compound, symmetry, method, result
orthorhombic intermetallic Ca6Rh2Pt, Immm, r2SCAN, states at the Fermi level per eV per atom of its element (Ca 3d) 0.38; states at the Fermi level per eV per atom of its element (Rh 4d) 0.42; states at the Fermi level per eV per atom of its element (Pt 5d) 0.13
Ti2NbRh3, P4/mmm, r2SCAN, quadrupole coupling size (Nb) 15.8 MHz; highest NQR line (Nb) 2.63 MHz